Calculated properties

Formula & Symmetry & System & Theory & Result \\
\hline
Sn2CGe & R3m & (11-20) surface, 4.0 Å film & PBEsol & calculated band gap 0.46 eV \\
HgSnN₂(112̄0) surface & R3m & d_slab = 5.4 Å & PBEsol & valence band maximum below the vacuum level 5.11 eV \\
RuCoSi₂ & - & (100)-oriented film, t ≈ 9 Å, outermost Ru atoms replaced with Pd & PBE & mean nearest-neighbour (NN) spacing 2.340 Å; thickness between the outermost atoms 8.081 Å; shortest interatomic distance between a substituted site and the remainder of the film 2.383 Å \\
Mg₂CdSnO₄ & Pm & Ag_Mg center (site 1 of 2), sublattice concentration 1/8 & rev-vdW-DF2 & unit cell dimension a 3.566 Å; cell parameter along the b axis 3.991 Å; c 7.436 Å; average distance from the dopant site to its 5 nearest neighbors 2.509 Å; volumetric strain based on volume per atom 1.734 % \\